First-principles data

Compound	Space group	Case	Method	Remark	Result
Ru2Al3	I4/mmm	Y on Ru's site, rich limits set by the pure elements or spontaneous vacancies, ignoring other compounds	optB86b-vdW on r2SCAN geometries	not checked against measurements	Y impurity formation energy in the Ru-rich limit, referenced to bulk Y 2.46 eV; Y impurity formation energy in the Al-rich limit, referenced to bulk Y 0.78 eV
atomic N on the Si/Ti-terminated C54-TiSi2(131) surface	-	cell axes ordered a < b < c, 1.4 N/nm², global-minimum site	rev-vdW-DF2	-	lowest of the three vibrational frequencies of N (host atoms fixed) 424 cm-1; wavenumber ν̃ of the second highest of three localised nitrogen vibrations in a static lattice 489 cm-1; wavenumber ν̃ of the highest of three localised nitrogen vibrations in a static lattice 617 cm-1
Ge(110):H (1 H per top Ge)	-	etch step (*Ge)(*GeH)2Ge• + Cl2(g) → (*Ge)(*GeH)2GeCl + Cl(g) (the dangling bond taking Cl from Cl2), 1.36 nm² slab model	RPBE//r2SCAN+rVV10	r2SCAN+rVV10 missed its lab check on barriers; no saddle was found; other bonds change too; semilocal DFT tends to lower or remove radicals' barriers; the barrier from the intact adsorbed state is unknown	overall activation energy (maximum energy rise from any state to any later state, desorption included) 1.39 eV
In-Zn-O in the amorphous phase (In:Zn at. ratio 1:5)	-	Zn atom (bonded to 3 O; to 4 O without the defect; 3.88 Å from the defect) at an O vacancy holding one H (charge -1; as H on metal; the missing O was bonded to 4 Zn; nearest metals Zn at 1.9 Å, Zn at 1.9 Å, Zn at 2.0 Å, Zn at 2.5 Å and In at 3.0 Å)	r2SCAN meta-GGA	not checked against measurements; a learned potential made the glass; it may ionize in a larger cell; metals trap two of the electrons, and in HSE06 such forms are almost never as stable as charge +1; without the cell's charged background, about 0.2 eV higher per unit of positive charge; with the core hole its sign may differ	initial-state chemical shift of the Zn 1s binding energy from its mean in the defect-free film 0.31 eV; initial-state contribution to the Zn 1s binding energy shift, referenced to the same atom with no defect present 0.10 eV
MoS$_{2}$	-	lattice S atom given an initial recoil energy, 2H, bonded to 3 Mo, 150 atoms at 0 K, r2SCAN+rVV10 lattice, kick [0.8 -1 0.2 -0.14], 60° off bond, 1.4 Å impact parameter with the S atom 2.8 Å ahead, one run after a 13.1 eV kick	r2SCAN molecular dynamics	-	potential energy increase ΔU with respect to the ideal lattice after 39.86 fs 7.26 eV; potential energy increase ΔU with respect to the ideal lattice after 58.88 fs 9.80 eV; potential energy increase ΔU with respect to the ideal lattice after 89.54 fs 10.27 eV; potential energy increase ΔU with respect to the ideal lattice after 132.98 fs 8.55 eV; potential energy increase ΔU with respect to the ideal lattice after 198.81 fs 9.79 eV; potential energy increase ΔU with respect to the ideal lattice after 294.36 fs 8.78 eV
a-InGaZnO$_{4}$ obtained at a quenching rate of 3 K ps⁻¹	-	O atom (neighbours Ga at 1.82 Å (which has 4 O), Zn at 1.94 Å (4 O), In at 2.07 Å (5 O)), melt-quench model no. 6, without defects, 1 eV smearing, energy calibration from the experimental ZnO peak position	r2SCAN with a full core hole	not checked against measurements; a learned potential made the glass	absolute height of the 1st of 3 peaks in the oxygen K-edge absorption spectrum 0.99 Mb; maximum cross-section σ$_{max}$ of O K-edge absorption peak 2 of 3 0.86 Mb; oxygen K-edge X-ray absorption cross section at peak 3 of 3 0.39 Mb
1:1 reaction of aqueous [WO$_{4}$]²⁻ with dissolved C$_{2}$H$_{6}$O$_{2}$ yielding [WO$_{3}$(C$_{2}$H$_{4}$O$_{2}$)(H$_{2}$O)]²⁻	-	ligand, in any protonation state: ethylene glycol	ωB97M-V/C-PCM//B3LYP-D4 with no outer waters	not checked against measurements, and ωB97M-V/SMD's mean absolute error on binding constants is 9.3 log units	log K value for the reaction at 25 °C -6.6
α-GaN	-	S–Fe defect pair (S$_\text{N}$–Fe$_\text{Ga}$), charge 0, spin 2, about Cs symmetry, nucleus: Ga with 4 N at 1.91 to 1.97 Å, 3.23 Å from the atom with the most spin, mean of 2 alike	DD-PBE0 on HSE06 geometries	the isotropic part lacks core polarization	isotropic hf interaction constant a of ⁶⁹Ga 12.1 MHz; anisotropic part (A∥ − a$_{iso}$)/2 of the ⁶⁹Ga hyperfine interaction 0.85 MHz
cubic BN	F-43m	lattice B atom given an initial recoil energy, E$_{PKA}$ = 39.1 eV, single run, coordination 4 N, 184-atom box, 0 K, recoil angle ≈3° to [111] and 3° to a PKA-to-neighbor bond vector, impact parameter b = 0.1 Å for N 1.6 Å ahead	HSE06 on r2SCAN geometries	not checked against measurements	stored defect energy after relaxation 14.51 eV
combined attack by H$_{3}$PO$_{4}$(aq) and H$_{3}$O⁺(aq) on the SiON model cluster Si(NH$_{2}$)(OH)$_{2}$-OSiH$_{3}$ with rupture of the Si–O bond	-	explicit solvation by 3 extra waters, 1 molar etchant in preassociated form, associative channel	ωB97M-V/SMD//B3LYP-D4	this method missed its lab check	ΔG(separated reactants → adduct IM3) at 25 °C -6.9 kJ mol⁻¹; ΔG(TS4) vs. separated reactants (Si-O breaks, H transfer, 25 °C) 21.7 kJ mol⁻¹; G(INT4, adduct) − G(separated reactants) at 25 °C -32.1 kJ mol⁻¹; free energy ΔG at 25 °C of transition state 5 (transfer of hydrogen) relative to the free reactants 6.5 kJ mol⁻¹; Gibbs free energy of the fifth intermediate (adduct) relative to the separated reactants at 25 °C 3.9 kJ mol⁻¹; relative free energy of TS6 (Si-O scission, 25 °C, isolated reactants = 0) 9.2 kJ mol⁻¹
Li+Ga co-substituted ZnO in the zinc blende structure (cation site fractions: Li 16.7%, Ga 16.7%)	-	0 GPa, Zn$_{32}$Li$_{8}$Ga$_{8}$O$_{48}$ quasirandom supercell, single configuration	HSE06 on r2SCAN+rVV10 geometries	not checked against measurements	VBO vs. wurtzite phase, anion-site alignment -0.42 eV; conduction band edge position relative to the wurtzite conduction band edge, aligned at the anions 0.01 eV
cluster of 4 In atoms on the bare TiC(100) surface	-	prior to any reaction with the substrate	DFT (PBEsol)	the same calculation in r2SCAN+rVV10 missed its lab check	ΔE(upright or heaped − flat-lying) 0.78 eV